First-principles data

compound	symmetry	case	theory	lowest zone-center optical phonon frequency (negative if imaginary) [cm-1]
HfTeSe	C2/m, No. 12	-0.75% biaxial strain parallel to (100)	r2SCAN+D3(BJ)	58.24